Calculated properties

Within DFT-r2SCAN, Mn3Fe (space group I4/mmm) (remark: metallic, and in good metals electrons carry most of the heat) is found to have a bulk over shear modulus of 1.43, a longitudinal sound speed of 5.34 km/s, a transverse sound speed of 3.21 km/s, a mean sound speed of 3.55 km/s, a Debye temperature of 446 K and a minimum lattice thermal conductivity of 1.2 W/(m K).
Within DFT-r2SCAN, Zr10Si3Sb3 (space group P-62m) (remark: metallic, and in good metals electrons carry most of the heat) is found to have a bulk over shear modulus of 2.39, a longitudinal sound speed of 5.28 km/s, a transverse sound speed of 2.73 km/s, a mean sound speed of 3.06 km/s, a Debye temperature of 331 K and a minimum lattice thermal conductivity of 0.79 W/(m K).
Within DFT-r2SCAN, Ba(O2)F (space group Cm) is found to have a bulk over shear modulus of 2.87, a longitudinal sound speed of 3.10 km/s, a transverse sound speed of 1.51 km/s, a mean sound speed of 1.70 km/s, a Debye temperature of 197 K and a minimum lattice thermal conductivity of 0.52 W/(m K).
orthorhombic Ag$_{2}$MgTeSe$_{4}$ (space group Imma, #74) was studied in DFT-r2SCAN (remark: metallic, and in good metals electrons carry most of the heat), where its bulk over shear modulus equals 2.64, its longitudinal sound speed equals 3.94 km/s, its transverse sound speed equals 1.98 km/s, its mean sound speed equals 2.22 km/s, its Debye temperature equals 234 K and its minimum lattice thermal conductivity equals 0.55 W/(m K).
Within r²SCAN+U, monoclinic Cr$_{4}$OF$_{11}$ (space group P2, #3) is found to have a bulk over shear modulus of 1.00, a longitudinal sound speed of 5.49 km/s, a transverse sound speed of 3.60 km/s, a mean sound speed of 3.94 km/s, a Debye temperature of 521 K and a minimum lattice thermal conductivity of 1.4 W/(m K).
ScNbCo2 (space group P4/mmm) was studied in DFT-r2SCAN (remark: metallic, and in good metals electrons carry most of the heat), where its bulk over shear modulus equals 1.90, its longitudinal sound speed equals 5.81 km/s, its transverse sound speed equals 3.23 km/s, its mean sound speed equals 3.59 km/s, its Debye temperature equals 432 K and its minimum lattice thermal conductivity equals 1.1 W/(m K).
Within DFT-r2SCAN, TiNb2Rh (space group P4mm) (remark: metallic, and in good metals electrons carry most of the heat) is found to have a bulk over shear modulus of 3.18, a longitudinal sound speed of 5.57 km/s, a transverse sound speed of 2.62 km/s, a mean sound speed of 2.95 km/s, a Debye temperature of 346 K and a minimum lattice thermal conductivity of 0.93 W/(m K).
monoclinic zirconium titanium palladium phosphide (ZrTi$_{2}$Pd$_{4}$P$_{4}$) (space group Pm, #6) was studied in DFT-r2SCAN (remark: metallic, and in good metals electrons carry most of the heat), where its bulk over shear modulus equals 2.29, its longitudinal sound speed equals 5.89 km/s, its transverse sound speed equals 3.10 km/s, its mean sound speed equals 3.46 km/s, its Debye temperature equals 411 K and its minimum lattice thermal conductivity equals 1.1 W/(m K).
Within r²SCAN+rVV10, monoclinic potassium silver thorium telluride (K$_{2}$Ag$_{2}$ThTe$_{4}$) (space group C2/m, #12) is found to have a bulk over shear modulus of 1.95, a longitudinal sound speed of 2.88 km/s, a transverse sound speed of 1.59 km/s, a mean sound speed of 1.77 km/s, a Debye temperature of 166 K and a minimum lattice thermal conductivity of 0.33 W/(m K).
hexagonal intermetallic Sr$_{2}$PdAl$_{3}$ (space group P6$_{3}$/mmc, #194) was studied in DFT-r2SCAN (remark: metallic, and in good metals electrons carry most of the heat), where its bulk over shear modulus equals 1.52, its longitudinal sound speed equals 4.85 km/s, its transverse sound speed equals 2.87 km/s, its mean sound speed equals 3.18 km/s, its Debye temperature equals 335 K and its minimum lattice thermal conductivity equals 0.74 W/(m K).
monoclinic zinc vanadium molybdenum oxide (ZnVMoO$_{4}$) (space group C2/c, #15) was studied in r²SCAN+U, where its bulk over shear modulus equals 3.12, its longitudinal sound speed equals 6.63 km/s, its transverse sound speed equals 3.14 km/s, its mean sound speed equals 3.53 km/s, its Debye temperature equals 469 K and its minimum lattice thermal conductivity equals 1.4 W/(m K).
tetragonal titanium copper silicide (TiCuSi$_{2}$) (space group P4/nmm, #129) was studied in DFT-r2SCAN (remark: metallic, and in good metals electrons carry most of the heat), where its bulk over shear modulus equals 1.42, its longitudinal sound speed equals 7.30 km/s, its transverse sound speed equals 4.40 km/s, its mean sound speed equals 4.86 km/s, its Debye temperature equals 607 K and its minimum lattice thermal conductivity equals 1.6 W/(m K).
Within DFT-r2SCAN, orthorhombic intermetallic VNiPd (space group Imm2, #44) (remark: metallic, and in good metals electrons carry most of the heat) is found to have a bulk over shear modulus of 2.57, a longitudinal sound speed of 5.76 km/s, a transverse sound speed of 2.91 km/s, a mean sound speed of 3.27 km/s, a Debye temperature of 416 K and a minimum lattice thermal conductivity of 1.2 W/(m K).
Within r²SCAN+U, monoclinic Ni$_{6}$OF$_{11}$ (space group Cm, #8) is found to have a bulk over shear modulus of 2.85, a longitudinal sound speed of 6.14 km/s, a transverse sound speed of 3.00 km/s, a mean sound speed of 3.37 km/s, a Debye temperature of 450 K and a minimum lattice thermal conductivity of 1.4 W/(m K).
TiV3C2As2 (space group P3m1) was studied in DFT-r2SCAN (remark: metallic, and in good metals electrons carry most of the heat), where its bulk over shear modulus equals 1.53, its longitudinal sound speed equals 7.77 km/s, its transverse sound speed equals 4.59 km/s, its mean sound speed equals 5.08 km/s, its Debye temperature equals 659 K and its minimum lattice thermal conductivity equals 1.8 W/(m K).
orthorhombic rubidium tantalum molybdenum oxide (RbTaMoO$_{6}$) (space group Imma, #74) was studied in DFT-r2SCAN, where its bulk over shear modulus equals 1.36, its longitudinal sound speed equals 6.64 km/s, its transverse sound speed equals 4.05 km/s, its mean sound speed equals 4.47 km/s, its Debye temperature equals 535 K and its minimum lattice thermal conductivity equals 1.3 W/(m K).
Rh3Pt5 (space group P4/mmm) was studied in DFT-r2SCAN (remark: metallic, and in good metals electrons carry most of the heat), where its bulk over shear modulus equals 2.54, its longitudinal sound speed equals 4.66 km/s, its transverse sound speed equals 2.37 km/s, its mean sound speed equals 2.65 km/s, its Debye temperature equals 322 K and its minimum lattice thermal conductivity equals 0.87 W/(m K).
Within DFT-r2SCAN, rhombohedral Sc$_{8}$GeAs$_{3}$Te$_{4}$ (space group R$\bar{3}$m, #166) (remark: metallic, and in good metals electrons carry most of the heat) is found to have a bulk over shear modulus of 1.51, a longitudinal sound speed of 5.25 km/s, a transverse sound speed of 3.12 km/s, a mean sound speed of 3.45 km/s, a Debye temperature of 361 K and a minimum lattice thermal conductivity of 0.79 W/(m K).
Within r²SCAN+U, triclinic Mn$_{5}$Ti(PO$_{4}$)$_{6}$ (space group P1, #1) is found to have a bulk over shear modulus of 2.43, a longitudinal sound speed of 7.75 km/s, a transverse sound speed of 4.00 km/s, a mean sound speed of 4.47 km/s, a Debye temperature of 579 K and a minimum lattice thermal conductivity of 1.7 W/(m K).
orthorhombic intermetallic ScRh$_{6}$Al$_{5}$ (space group Cmmm, #65) was studied in DFT-r2SCAN (remark: metallic, and in good metals electrons carry most of the heat), where its bulk over shear modulus equals 1.95, its longitudinal sound speed equals 6.50 km/s, its transverse sound speed equals 3.58 km/s, its mean sound speed equals 3.99 km/s, its Debye temperature equals 497 K and its minimum lattice thermal conductivity equals 1.3 W/(m K).
Within DFT-r2SCAN, SrNb4O8 (space group Cm) (remark: metallic, and in good metals electrons carry most of the heat) is found to have a bulk over shear modulus of 1.71, a longitudinal sound speed of 7.09 km/s, a transverse sound speed of 4.06 km/s, a mean sound speed of 4.52 km/s, a Debye temperature of 577 K and a minimum lattice thermal conductivity of 1.6 W/(m K).
hexagonal intermetallic Nb$_{2}$Cr$_{3}$Ru (space group P6$_{3}$/mmc, #194) was studied in DFT-r2SCAN (remark: metallic, and in good metals electrons carry most of the heat), where its bulk over shear modulus equals 2.21, its longitudinal sound speed equals 5.53 km/s, its transverse sound speed equals 2.94 km/s, its mean sound speed equals 3.29 km/s, its Debye temperature equals 401 K and its minimum lattice thermal conductivity equals 1.1 W/(m K).
Within DFT-r2SCAN, monoclinic intermetallic LaY$_{3}$Mg (space group C2/m, #12) (remark: metallic, and in good metals electrons carry most of the heat) is found to have a bulk over shear modulus of 1.59, a longitudinal sound speed of 3.92 km/s, a transverse sound speed of 2.30 km/s, a mean sound speed of 2.55 km/s, a Debye temperature of 237 K and a minimum lattice thermal conductivity of 0.47 W/(m K).
TaV6W5 (space group Immm) was studied in DFT-r2SCAN (remark: metallic, and in good metals electrons carry most of the heat), where its bulk over shear modulus equals 4.79, its longitudinal sound speed equals 4.86 km/s, its transverse sound speed equals 1.97 km/s, its mean sound speed equals 2.23 km/s, its Debye temperature equals 271 K and its minimum lattice thermal conductivity equals 0.82 W/(m K).
monoclinic Sc$_{5}$PTe$_{5}$ (space group C2/m, #12) was studied in r²SCAN+rVV10 (remark: metallic, and in good metals electrons carry most of the heat), where its bulk over shear modulus equals 1.51, its longitudinal sound speed equals 4.72 km/s, its transverse sound speed equals 2.80 km/s, its mean sound speed equals 3.10 km/s, its Debye temperature equals 313 K and its minimum lattice thermal conductivity equals 0.66 W/(m K).
Within DFT-r2SCAN, hexagonal intermetallic Ti$_{5}$AgGa$_{3}$ (space group P6$_{3}$/mcm, #193) (remark: metallic, and in good metals electrons carry most of the heat) is found to have a bulk over shear modulus of 1.82, a longitudinal sound speed of 5.77 km/s, a transverse sound speed of 3.25 km/s, a mean sound speed of 3.61 km/s, a Debye temperature of 426 K and a minimum lattice thermal conductivity of 1.1 W/(m K).
monoclinic CaAgSbTe$_{3}$ (space group P2$_{1}$/m, #11) was studied in r²SCAN+rVV10, where its bulk over shear modulus equals 2.36, its longitudinal sound speed equals 3.14 km/s, its transverse sound speed equals 1.63 km/s, its mean sound speed equals 1.83 km/s, its Debye temperature equals 175 K and its minimum lattice thermal conductivity equals 0.37 W/(m K).
Within DFT-r2SCAN, tetragonal intermetallic LaZn$_{2}$Ga$_{2}$ (space group I4/mmm, #139) (remark: metallic, and in good metals electrons carry most of the heat) is found to have a bulk over shear modulus of 1.76, a longitudinal sound speed of 4.45 km/s, a transverse sound speed of 2.53 km/s, a mean sound speed of 2.81 km/s, a Debye temperature of 311 K and a minimum lattice thermal conductivity of 0.73 W/(m K).
Within DFT-r2SCAN, tetragonal intermetallic Ca$_{4}$ZnIn$_{3}$ (space group P4/mmm, #123) (remark: metallic, and in good metals electrons carry most of the heat) is found to have a bulk over shear modulus of 1.55, a longitudinal sound speed of 4.03 km/s, a transverse sound speed of 2.38 km/s, a mean sound speed of 2.63 km/s, a Debye temperature of 260 K and a minimum lattice thermal conductivity of 0.54 W/(m K).
Within DFT-r2SCAN, rhombohedral strontium scandium oxide (Sr$_{3}$Sc$_{4}$O$_{9}$) (space group R3, #146) is found to have a bulk over shear modulus of 2.12, a longitudinal sound speed of 6.98 km/s, a transverse sound speed of 3.76 km/s, a mean sound speed of 4.19 km/s, a Debye temperature of 522 K and a minimum lattice thermal conductivity of 1.4 W/(m K).
Within DFT-r2SCAN, orthorhombic intermetallic Tb$_{3}$Co$_{3}$Ga (space group Cmcm, #63) (remark: metallic, and in good metals electrons carry most of the heat) is found to have a bulk over shear modulus of 2.97, a longitudinal sound speed of 3.67 km/s, a transverse sound speed of 1.77 km/s, a mean sound speed of 1.99 km/s, a Debye temperature of 221 K and a minimum lattice thermal conductivity of 0.56 W/(m K).
orthorhombic intermetallic Ni$_{5}$Ga$_{2}$Al (space group Cmmm, #65) was studied in DFT-r2SCAN (remark: metallic, and in good metals electrons carry most of the heat), where its bulk over shear modulus equals 2.37, its longitudinal sound speed equals 5.94 km/s, its transverse sound speed equals 3.09 km/s, its mean sound speed equals 3.46 km/s, its Debye temperature equals 457 K and its minimum lattice thermal conductivity equals 1.3 W/(m K).